First-principles data

formula  symmetry  functional  result
Na7(HPO4)2(PO4)  Pmn21  r2SCAN meta-GGA  maximum longitudinal piezoelectric stress coefficient 1.09 C m⁻²; d$_{33}$,max 21.2 pC/N; largest g$_{33}$ over all crystal orientations 295.4 mV m/N; largest shear component of the piezoelectric tensor d$_{ij}$ 27.0 pC/N; hydrostatic piezoelectric charge coefficient 6.5 pC/N; maximum thickness-extensional electromechanical coupling k_t² 26.7 %
Ca$_{13}$Mg$_8$O$_{42}$Te$_7$  R3, no. 146  r2SCAN meta-GGA  maximum longitudinal piezoelectric stress coefficient 4.25 C m⁻²; d$_{33}$,max 30.6 pC/N; largest g$_{33}$ over all crystal orientations 66.6 mV m/N; largest shear component of the piezoelectric tensor d$_{ij}$ 27.9 pC/N; hydrostatic piezoelectric charge coefficient 18.9 pC/N; maximum thickness-extensional electromechanical coupling k_t² 24.8 %
2H-zinc(II) selenide  -  DFT-LDA  maximum longitudinal piezoelectric stress coefficient 0.06 C m⁻²; d$_{33}$,max 0.8 pC/N; largest g$_{33}$ over all crystal orientations 9.1 mV m/N; largest shear component of the piezoelectric tensor d$_{ij}$ 1.7 pC/N; hydrostatic piezoelectric charge coefficient 0.6 pC/N; maximum thickness-extensional electromechanical coupling k_t² 0.0 %
FI$_2$KO$_5$  Pc, no. 7  r2SCAN meta-GGA  maximum longitudinal piezoelectric stress coefficient 1.74 C m⁻²; d$_{33}$,max 60.4 pC/N; largest g$_{33}$ over all crystal orientations 417.7 mV m/N; largest shear component of the piezoelectric tensor d$_{ij}$ 82.3 pC/N; hydrostatic piezoelectric charge coefficient 31.1 pC/N; maximum thickness-extensional electromechanical coupling k_t² 34.5 %
KP$_2$SbSe$_6$  P2$_1$, no. 4  r²SCAN+rVV10  maximum longitudinal piezoelectric stress coefficient 0.55 C m⁻²; d$_{33}$,max 15.8 pC/N; largest g$_{33}$ over all crystal orientations 66.5 mV m/N; largest shear component of the piezoelectric tensor d$_{ij}$ 60.4 pC/N; hydrostatic piezoelectric charge coefficient 9.2 pC/N; minimum principal piezoelectric strain coefficient for a field along the polar axis -26.9 pC/N
Cl$_6$Na$_2$RbTb  R3, no. 146  DFT (PBEsol)  maximum longitudinal piezoelectric stress coefficient 0.46 C m⁻²; hydrostatic piezoelectric charge coefficient 14.1 pC/N; maximum thickness-extensional electromechanical coupling k_t² 5.9 %; largest thin-film transverse piezoelectric coefficient e31,f 0.13 C m⁻²; largest ratio of the squared effective piezoelectric coefficient e$_{31}$,f to the absolute permittivity 0.2 GPa
TbInTa2O8  P2  DFT (PBEsol)  maximum longitudinal piezoelectric stress coefficient 1.90 C m⁻²; hydrostatic piezoelectric charge coefficient 3.6 pC/N; maximum thickness-extensional electromechanical coupling k_t² 9.8 %; minimum principal piezoelectric strain coefficient for a field along the polar axis -4.4 pC/N; highest piezoelectric coupling k² for thickness-shear vibration 68.3 %
BST 50/50 (BaSrTi$_2$O$_6$)  Cm, no. 8  r2SCAN meta-GGA  maximum longitudinal piezoelectric stress coefficient 9.11 C m⁻²; d$_{33}$,max 188.5 pC/N; largest g$_{33}$ over all crystal orientations 79.9 mV m/N; largest shear component of the piezoelectric tensor d$_{ij}$ 396.0 pC/N; hydrostatic piezoelectric charge coefficient 29.2 pC/N; maximum thickness-extensional electromechanical coupling k_t² 45.2 %
BKO$_4$Ti  P3, no. 143  r2SCAN meta-GGA  maximum longitudinal piezoelectric stress coefficient 3.60 C m⁻²; d$_{33}$,max 45.0 pC/N; largest g$_{33}$ over all crystal orientations 157.5 mV m/N; largest shear component of the piezoelectric tensor d$_{ij}$ 42.8 pC/N; hydrostatic piezoelectric charge coefficient 31.0 pC/N; maximum thickness-extensional electromechanical coupling k_t² 53.2 %
Ba$_3$GeO$_{12}$SrTi$_3$  P2$_1$, no. 4  r2SCAN meta-GGA  maximum longitudinal piezoelectric stress coefficient 9.25 C m⁻²; d$_{33}$,max 97.0 pC/N; largest g$_{33}$ over all crystal orientations 56.4 mV m/N; largest shear component of the piezoelectric tensor d$_{ij}$ 202.4 pC/N; hydrostatic piezoelectric charge coefficient 34.9 pC/N; maximum thickness-extensional electromechanical coupling k_t² 37.7 %
LiBF4  C2221  r2SCAN meta-GGA  maximum longitudinal piezoelectric stress coefficient 0.20 C m⁻²; largest thin-film transverse piezoelectric coefficient e31,f 0.21 C m⁻²; largest ratio of the squared effective piezoelectric coefficient e$_{31}$,f to the absolute permittivity 1.6 GPa; hydrostatic piezoelectric charge coefficient 0.0 pC/N; highest piezoelectric coupling k² for thickness-shear vibration 16.4 %
AgCl$_4$K$_3$  R3m, no. 160  r2SCAN meta-GGA  maximum longitudinal piezoelectric stress coefficient 0.25 C m⁻²; d$_{33}$,max 8.7 pC/N; largest g$_{33}$ over all crystal orientations 196.3 mV m/N; largest shear component of the piezoelectric tensor d$_{ij}$ 14.5 pC/N; hydrostatic piezoelectric charge coefficient 13.8 pC/N; maximum thickness-extensional electromechanical coupling k_t² 4.1 %